Simulation summary

At the r2SCAN+SOC level, the (110) Al5TaTi4 surface in #123 (4.0 Å film) (remark: doubtful: it includes the strain energy of another functional's geometry) shows a surface energy per unit area of 1.87 J m⁻². According to DFT-PBEsol, a neutral Mo-on-Ti antisite in Ti2MoCu in Fm-3m (32-atom cell) has an electronic DOS in a window of about ±0.4 eV centered on the Fermi energy of 0.838 states/eV per atom. According to r2SCAN+D3(BJ), a free-standing 2D crystal of BiSBr in #11 (3 layers) has a reciprocal of the direction-averaged inverse hole effective mass of 1.427 m_0. At the DFT-PBEsol level, the (100) Pd2Ca2Sr surface in #127 (3.9 Å film) shows a surface energy per unit area of 0.70 J m⁻². At the HSEsol level, AuTa4SiC2 in #187 shows an electronic DOS in a window of about ±0.4 eV centered on the Fermi energy of 0.321 states/eV per atom. According to DFT-r2SCAN, the (11-20) Zn2HgMg2Se5 surface in #160 (8.3 Å film) has a surface energy per unit area of 0.37 J m⁻². According to vdW-DF2, neutral antisite scandium on the yttrium sublattice (ScY) (site 3 of 4) in ScY4Se7 in #8 (36-atom cell) has an electronic DOS in a window of about ±0.4 eV centered on the Fermi energy of 0.308 states/eV per atom. At the rev-vdW-DF2 level, the (001) NbTi2Si6 surface in #21 (6.6 Å film) shows an electronic DOS in a window of about ±0.2 eV centered on the Fermi energy of 0.982 states/eV per atom. At the HSE12s level, the (010) surface of NaSnF2Br in P21/m (4.0 Å film) shows a computed minimum direct band gap of 5.026 eV. At the DFT-PBEsol level, NiCo2Ru in #187 shows a longitudinal sound velocity vl (polycrystalline) of 6.393 km s⁻¹, a polycrystalline transverse sound velocity of 3.477 km s⁻¹ and a Debye temperature from elastic constants of 515.4 K. At the SCAN+rVV10 level, BaMg2Ag4Zn in R-3m shows an electronic DOS in a window of about ±0.4 eV centered on the Fermi energy of 0.400 states/eV per atom. At the DFT-HSE06 level, Sr substituting for Ba in BaZrAs2O8 in C2/m (1 in 4) (remark: doubtful: it includes the strain energy of another functional's geometry) shows a ΔE_sub of 0.38 eV.